Computed values

We ran r2SCAN shifted to the HSE06 gap on Dy$_{3}$NS$_{3}$ in Pnma and found that its n(0) is 2.51, its optical dielectric constant is 6.30, its n(589 nm) is 2.67, its optical birefringence (λ → ∞) is 0.016, its optical anisotropy Δn (589 nm) is 0.019 and its direct absorption onset at α = 1 μm⁻¹ is 2.79 eV. When C$_{10}$H$_{10}$N$_{4}$O in Cc is calculated with r2SCAN+rVV10 shifted to the HSE06 gap, the n(0) is 1.78, the optical dielectric constant is 3.17, the n(589 nm) is 1.84, the optical birefringence (λ → ∞) is 0.105, the optical anisotropy Δn (589 nm) is 0.131 and the ν$_{d}$ is 17. We ran r2SCAN+rVV10 shifted to the HSE06 gap on CaZn$_{2}$Sb$_{2}$ in P-3m1 and found that its n(0) is 3.59, its optical dielectric constant is 12.9, its n(589 nm) is 4.42, its optical birefringence (λ → ∞) is 0.130, its optical anisotropy Δn (589 nm) is 0.280 and its direct absorption onset at α = 1 μm⁻¹ is 1.10 eV. We ran r2SCAN shifted to the HSE06 gap with spin–orbit coupling on Fr$_{3}$IBr$_{2}$ in P-3m1 and found that its n(0) is 1.69, its optical dielectric constant is 2.84, its n(589 nm) is 1.72, its optical birefringence (λ → ∞) is 0.003, its optical anisotropy Δn (589 nm) is 0.004 and its ν$_{d}$ is 30. We ran r2SCAN+rVV10 shifted to the HSE06 gap on C9H18N2O3S in P-1 and found that its n(0) is 1.60, its optical dielectric constant is 2.55, its n(589 nm) is 1.61, its optical birefringence (λ → ∞) is 0.118, its optical anisotropy Δn (589 nm) is 0.126 and its ν$_{d}$ is 56. When Sr2LuCrO6 in C2/m is calculated with r2SCAN+U shifted to the HSE06 gap, the n(0) is 2.50, the optical dielectric constant is 6.23, the n(589 nm) is 2.61, the optical birefringence (λ → ∞) is 0.253, the optical anisotropy Δn (589 nm) is 0.297 and the direct absorption onset at α = 1 μm⁻¹ is 1.76 eV. When Cs$_{2}$Cd$_{2}$S$_{3}$ in C2/m is calculated with r2SCAN+rVV10 shifted to the HSE06 gap, the n(0) is 2.11, the optical dielectric constant is 4.47, the n(589 nm) is 2.23, the optical birefringence (λ → ∞) is 0.085, the optical anisotropy Δn (589 nm) is 0.119 and the direct absorption onset at α = 1 μm⁻¹ is 2.64 eV. We ran r2SCAN+U shifted to the HSE06 gap on SrCaNiWO6 in Pc and found that its n(0) is 2.13, its optical dielectric constant is 4.54, its n(589 nm) is 2.20, its optical birefringence (λ → ∞) is 0.009, its optical anisotropy Δn (589 nm) is 0.009 and its ν$_{d}$ is 24. We ran r2SCAN+rVV10 shifted to the HSE06 gap on Tl$_{3}$Er$_{2}$YSe$_{6}$ in C2/m and found that its n(0) is 2.73, its optical dielectric constant is 7.44, its n(589 nm) is 2.97, its optical birefringence (λ → ∞) is 0.108, its optical anisotropy Δn (589 nm) is 0.140 and its direct absorption onset at α = 1 μm⁻¹ is 2.95 eV. We ran r2SCAN shifted to the HSE06 gap on Han purple (BaCuSi$_{2}$O$_{6}$) in I4/mmm and found that its n(0) is 1.67, its optical dielectric constant is 2.78, its n(589 nm) is 1.69, its optical birefringence (λ → ∞) is 0.042, its optical anisotropy Δn (589 nm) is 0.049 and its ν$_{d}$ is 48. We ran r2SCAN+rVV10 shifted to the HSE06 gap on Zn(HSeO$_{3}$)$_{2}$·2H$_{2}$O in P2$_{1}$/c and found that its n(0) is 1.74, its optical dielectric constant is 3.02, its n(589 nm) is 1.76, its optical birefringence (λ → ∞) is 0.103, its optical anisotropy Δn (589 nm) is 0.112 and its ν$_{d}$ is 43. We ran r2SCAN shifted to the HSE06 gap on Ca$_{2}$ZnP$_{2}$ in Cmc2$_{1}$ and found that its n(0) is 2.87, its optical dielectric constant is 8.22, its n(589 nm) is 3.33, its optical birefringence (λ → ∞) is 0.019, its optical anisotropy Δn (589 nm) is 0.076 and its direct absorption onset at α = 1 μm⁻¹ is 2.14 eV.